At the HSE level, TiAgCu (I4mm) shows an average volume per atom of 15.3 Å³/atom.